Calculated properties

Calculations on tetragonal Sr₃CoFe₂O₆ (space group P4/mmm, #123) with LDA yield a net magnetic moment of 0.56 μB per atom.
Calculations on rock-salt AgF (space group Fm-3m) with PBEsol+SOC yield a mean Fermi velocity of 2.155 10⁵ m/s.